Calculated properties

When rhombohedral Co3Cu3Pt (11-20) (space group R3m) (5.1 Å film) is calculated with vdW-DF2, the D(E) averaged from about 0.2 eV below to about 0.2 eV above E_F is 1.059 states/eV per atom and the maximum local spin moment is 1.857 μ_B.
We ran PBE0-1/3 on trigonal AcFeH6Na (space group P3m1) and found that its computed largest gap near E_F is 4.815 eV and its computed ε(lowest unoccupied) − ε(highest occupied) is 4.815 eV.
When the (001) surface of SrIn2Bi (space group Pmmn) (15.2 Å film) is calculated with r2SCAN+SOC, the work function is 3.19 eV.
When a Pt-for-Lu substitution in M-fergusonite lutetium niobate (1 in 4) is calculated with HSE06 hybrid DFT, the unit-cell parameter a is 6.908 Å, the cell length b is 10.97 Å, the unit-cell parameter c is 4.983 Å, the ⟨d_NN⟩ (dopant site, 8-fold coordination) is 2.385 Å and the per-atom volume change ΔV/V_0 is -0.207 %.
When W substituting for In in InN (space group F-43m) (1 in 27) is calculated with r2SCAN+rVV10, the substitution energy E_sub is 0.68 eV.
We ran r2SCAN meta-GGA on a neutral Bi interstitial in cubic BiInMg (space group F-43m) (24-atom cell, from the pure elements) (remark: doubtful) and found that its ΔE_f is 1.70 eV.
When monoclinic AlInSe5 (space group Cc) is calculated with DFT-LDA (remark: doubtful: it includes the strain energy of another functional's geometry), the ΔH_mix relative to In2Se5 (Cc) and Al2Se5 (Cc) is 4.488 meV per atom.
When a Si-for-Al substitution (site 1 of 2) in trigonal Al2As6BGa3 (space group P3m1) (1 in 6) is calculated with HSE06 hybrid DFT, the computed largest gap near E_F is 0.793 eV and the computed ε(lowest unoccupied) − ε(highest occupied) is 0.000 eV.
When a neutral La interstitial in tetragonal Ge5La8Sb (space group I-4) (28-atom cell, from the pure elements) is calculated with r2SCAN meta-GGA, the ΔE_f is 1.95 eV.
We ran r2SCAN+rVV10 on tetragonal C2CaCoFe (100) (space group I-4m2) (8.5 Å film) and found that its D(E) averaged from about 0.2 eV below to about 0.2 eV above E_F is 0.422 states/eV per atom.
We ran HSE06 hybrid DFT on a Ca-for-Sr substitution (site 2 of 2) in tetragonal As5AuSr8 (space group I-4) (1 in 16) and found that its computed largest gap near E_F is 1.513 eV and its computed ε(lowest unoccupied) − ε(highest occupied) is 1.513 eV.
When trigonal C3In2N3Ti8 (space group P-3m1) is calculated with r2SCAN meta-GGA, the unit-cell parameter a is 3.073 Å and the unit-cell parameter c is 23.86 Å.
We ran LAK on the neutral Li vacancy in hexagonal BaLiP (space group P63/mmc) (24-atom cell, from the pure elements) (remark: doubtful: it includes the strain energy of another functional's geometry) and found that its ΔE_f is 1.74 eV.
When a neutral Ag interstitial in Au3Ag (space group Cmmm) (32-atom cell, Au-rich) is calculated with r2SCAN+SOC (remark: doubtful: it includes the strain energy of another functional's geometry), the ΔE_f is 3.48 eV.
We ran r2SCAN meta-GGA on the neutral Ba vacancy in trigonal ordered Ba0.5Ca0.5AuSb (space group P-3m1) (24-atom cell) and found that its mean outward displacement of first-shell atoms from the defect site is -0.015 Å and its maximum host-atom displacement is 0.087 Å.
When tetragonal CoFe4Ni15 (space group P4/mmm) is calculated with HSE06 hybrid DFT, the E_f is -0.23 eV per atom.